Computed values

BaMn2Bi2 (I4/mmm), at 300 K / r²SCAN+rVV10 / median mean free path of heat carriers: 12 nm / median vg (heat carriers): 1.3 km s⁻¹ / median phonon lifetime (heat-carrying modes): 10 ps
Ag2In2SiSe6 (Cc), electrons / r²SCAN + SOC / maximum PF/τ at 300 K: 1.6 ×10¹⁰ W/(m K² s) / maximum PF/τ at 600 K: 4.3 ×10¹⁰ W/(m K² s) / maximum PF/τ at 900 K: 7.6 ×10¹⁰ W/(m K² s)
Ba2ZnSnS5 (Cmc21) / r²SCAN+rVV10 / vibrational Helmholtz free energy at 50 K: 31 meV per atom / vibrational Helmholtz free energy at 100 K: 27 meV per atom / vibrational Helmholtz free energy at 200 K: 7 meV per atom / vibrational Helmholtz free energy at 298 K: -23 meV per atom / vibrational Helmholtz free energy at 600 K: -159 meV per atom / vibrational Helmholtz free energy at 1000 K: -399 meV per atom
MgZnSeS (R3m), at 600 K / DFT-r2SCAN / intragranular κ_lat along the a axis (grain size 100 nm): 5.6 W/m-K / grain-interior phonon thermal conductivity parallel to b at 100 nm grain size: 5.6 W/m-K / grain-interior phonon thermal conductivity parallel to c at 100 nm grain size: 3.3 W/m-K
Mg2PtSi (P63/mmc) / DFT-r2SCAN / temperature coefficient of resistance (TCR) at 300 K: 0.38 % per K / 77 K resistivity: 1.9 uOhm cm / 300 K resistivity of a 8 nm line along the most conductive of the three axes: 22 uOhm cm / 300 K current-weighted mean free path of conduction electrons: 16 nm / Drude scattering time τ at 300 K: 18 fs / electronic contribution to the thermal conductivity at 300 K (Wiedemann–Franz law): 58 W/m-K
NiGaO3 (P-1), at 600 K / r²SCAN+U / cubic anharmonic force as a percentage of the harmonic force at classical thermal displacements: 20 / four-phonon scattering as a percentage of all scattering of heat-carrying phonons: 8 / percentage contribution of tunneling to thermal conductivity: 9
BaMgB2O5 (P21/c) / DFT-r2SCAN / vibrational Helmholtz free energy at 50 K: 97 meV per atom / vibrational Helmholtz free energy at 100 K: 96 meV per atom / vibrational Helmholtz free energy at 200 K: 87 meV per atom / vibrational Helmholtz free energy at 298 K: 73 meV per atom / vibrational Helmholtz free energy at 600 K: -2 meV per atom / vibrational Helmholtz free energy at 1000 K: -152 meV per atom
AlB12C2 (Cm) / r²SCAN and HSE06 / elastic tensor component C11: 499 GPa / elastic tensor component C12: 55.8 GPa / elastic tensor component C13: 93.6 GPa / elastic tensor component C22: 575 GPa / elastic tensor component C23: 100 GPa / elastic tensor component C33: 534 GPa
MgIn2HfO6 (R3) / DFT-r2SCAN / root-mean-square displacement of Mg along one axis at 0 K: 0.050 Å / root-mean-square displacement of In along one axis at 0 K: 0.033 Å / root-mean-square displacement of Hf along one axis at 0 K: 0.028 Å / root-mean-square displacement of O along one axis at 0 K: 0.053 Å
Zn2(AsO4)(OH) (P-1), electrons / HSE06 + SOC / S (900 K, doping 1e+18 cm⁻³): -509 μV K⁻¹ / S (900 K, doping 1e+19 cm⁻³): -313 μV K⁻¹ / S (900 K, doping 1e+20 cm⁻³): -136 μV K⁻¹
CrRhGeO6 (P42nm), at 300 K / r²SCAN+U / cubic anharmonic force as a percentage of the harmonic force at classical thermal displacements: 12 / four-phonon scattering as a percentage of all scattering of heat-carrying phonons: 2 / percentage contribution of tunneling to thermal conductivity: 1
CuScSe2 (C2/m) / DFT-r2SCAN / mean force-constant self-term for Cu: 61 N/m / mean force-constant self-term for Sc: 105 N/m / mean force-constant self-term for Se: 120 N/m